Crystal; Space group; Case; Method; r2SCAN+G0W0 band gap with SOC [eV]; Splitting between majority- and minority-spin CBMs in r²SCAN-based G0W0 with spin-orbit interaction [eV]; r2SCAN+G0W0+SOC separation between the conduction band edge and the lowest unoccupied d state [eV]
trirutile WCr₂O₆; -; start: r²SCAN; spin-polarised G0W0 from r²SCAN (with PBEsol+U's spin-orbit coupling added); 1.99; 0.00; 0.00
MnCaF₆; R3̄; start: r²SCAN; spin-polarised G0W0 from r²SCAN (with r²SCAN+U's spin-orbit coupling added); 6.93; 0.04; 0.00
MnMgF₅; P1̄; start: r²SCAN; spin-polarised G0W0 from r²SCAN (with r²SCAN+U's spin-orbit coupling added); 4.87; 0.63; 0.00
WNiBa₂O₆; Fm3̄m; start: r²SCAN; spin-polarised G0W0 from r²SCAN (with r²SCAN+U's spin-orbit coupling added); 3.96; 0.00; 0.00